Crystal & Space group & Theory & Result \\
\hline
Nb5Ru6Zn & Cmmm & r²SCAN & ⟨ε2^inter⟩ (800–2500 nm) 41 \\
C3H7NO & P-1 & HSE & computed direct band gap 5.83 eV; computed Eg (with SOC) 5.72 eV \\
RbAgAl2Br8 & P-3, no. 147 & r2SCAN+rVV10 shifted to the HSE06 gap & optical absorption edge at 1 μm⁻¹ (direct transitions only) 5.27 eV; computed onset energy in excess of the band gap Eg 0.82 eV; optical absorption edge at 10 μm⁻¹ (direct transitions only) 5.93 eV; coefficient of direct absorption for 589 nm light 0.00 per μm; theoretical maximum power conversion efficiency of a 0.5 μm thick solar cell from direct absorption 0.0 % \\
Fr2SiCl6 & Fm-3m, no. 225 & r2SCAN+rVV10 & Vzz(Fr) 0.00 ×10²¹ V/m²; Vzz(Si) 0.00 ×10²¹ V/m²; Vzz(Cl) 18.9 ×10²¹ V/m²; (Vxx − Vyy)/Vzz at the Cl site 0.00; magnitude of e²qQ/h at the Cl site 37.4 MHz; maximum chlorine nuclear quadrupole resonance (NQR) frequency 18.7 MHz \\
PaTiO4 & P2/c, no. 13 & r²SCAN & energy above hull (E_hull) 0.0 meV/atom; atomization energy per atom 7.34 eV per atom; crystal density 7.93 g/cc; formation enthalpy with spin-orbit coupling -3.618 eV per atom \\
K4Np3ZrS8 & R-3m & HSE & computed band gap 0.4 eV \\
CrSnS3 & P21/m & r2SCAN+rVV10 & total DOS at the Fermi energy calculated with SOC 0.07 per eV per atom \\
Al6Am4PoO12 & I-43m & r²SCAN & average net Bader charge per Al atom 2.57 e; average net Bader charge per Am atom 1.53 e; average net Bader charge per Po atom -1.31 e; average net Bader charge per O atom -1.68 e \\
RbGeIBr2 & P21/m & r2SCAN+rVV10 & Vzz(Rb) 0.98 ×10²¹ V/m²; (Vxx − Vyy)/Vzz at the Rb site 0.96; magnitude of e²qQ/h at the Rb site 3.16 MHz; maximum rubidium nuclear quadrupole resonance (NQR) frequency 1.81 MHz; Vzz(Ge) -7.73 ×10²¹ V/m²; (Vxx − Vyy)/Vzz at the Ge site 0.05 \\
ScAgAuAl & F-43m, no. 216 & r²SCAN & mean atomic volume 18 Å³/atom \\
Fr2LiAsO4 & Cmc21, no. 36 & r²SCAN & Vzz(Li) 0.151 ×10²¹ V/m²; (Vxx − Vyy)/Vzz at the Li site 0.63; magnitude of e²qQ/h at the Li site 0.146 MHz; maximum lithium nuclear quadrupole resonance (NQR) frequency 0.078 MHz; Vzz(As) 1.49 ×10²¹ V/m²; (Vxx − Vyy)/Vzz at the As site 0.41 \\
La3Ni2Zn2Si4 & Immm & r²SCAN & Vzz(Zn) 4.41 ×10²¹ V/m²; (Vxx − Vyy)/Vzz at the Zn site 0.13; magnitude of e²qQ/h at the Zn site 13.0 MHz; maximum zinc nuclear quadrupole resonance (NQR) frequency 3.89 MHz \\
C17H12Mn2O5 & Pmn21, no. 31 & r2SCAN+rVV10 & dNN(H–C) 1.08 Å; dNN(C–O) 1.16 Å; distance between nearest carbon atoms 1.40 Å; dNN(Mn–C) 1.76 Å \\
Li2Ni3TeO8 & C2/m, no. 12 & r2SCAN+U & n-type DOS effective mass 5.3 mₑ; Nc at 300 K 3.1e+20 per cm³; energy of the next same-spin conduction band above the lowest conduction band 0.21 eV; mh* 3.0 mₑ; valence band DOS mass 4.1 mₑ; hole effective density of states (Nv) at 300 K 2.1e+20 per cm³ \\
NH4CsF2 & Pnma, no. 62 & r²SCAN & elastic modulus c11 24.3 GPa; elastic modulus c12 11.6 GPa; elastic modulus c13 11.2 GPa; elastic modulus c22 36.5 GPa; elastic modulus c23 14.5 GPa; elastic modulus c33 29.2 GPa \\
Ti4TaMo & C2/m, no. 12 & r²SCAN & ΔEf 0.0 eV per atom \\
TaMnCo4 & F-43m & r²SCAN & G-modulus 82.5 GPa; Young's modulus (Y) 217 GPa; Poisson's ratio 0.32; crystal density 10.6 g/cc; B 199 GPa; universal anisotropy index A^U 0.82 \\
LaMnRhP2 & I-4m2, no. 119 & r²SCAN & Weiss constant θ -345 K \\
C8H14N4O & P-1, no. 2 & r2SCAN+rVV10 & mean atomic volume 8 Å³/atom \\
SrPdCd2 & Cmcm, no. 63 & r²SCAN & G-modulus 19.9 GPa; Young's modulus (Y) 52.6 GPa; Poisson's ratio 0.32; crystal density 7.23 g/cc; B 48.3 GPa; universal anisotropy index A^U 0.52 \\
C16H13ClO2S & P-1, no. 2 & r2SCAN+rVV10 & Vzz(S) -19.4 ×10²¹ V/m²; (Vxx − Vyy)/Vzz at the S site 0.21; magnitude of e²qQ/h at the S site 32.5 MHz; maximum sulfur nuclear quadrupole resonance (NQR) frequency 16.4 MHz; Vzz(Cl) 34.7 ×10²¹ V/m²; (Vxx − Vyy)/Vzz at the Cl site 0.10 \\
Rb2B2Se7 & C2/c, no. 15 & r2SCAN+rVV10 shifted to the HSE06 gap & optical absorption edge at 1 μm⁻¹ (direct transitions only) 3.06 eV; computed onset energy in excess of the band gap Eg 0.25 eV; optical absorption edge at 10 μm⁻¹ (direct transitions only) 3.31 eV; coefficient of direct absorption for 589 nm light 0.00 per μm; theoretical maximum power conversion efficiency of a 0.5 μm thick solar cell from direct absorption 3.7 % \\
LaRh2GeBi & P4/nmm & r²SCAN & N(EF) 0.53 per eV per atom \\
Hf3Ge2P & Immm & r²SCAN & ΔEf -0.9 eV per atom \\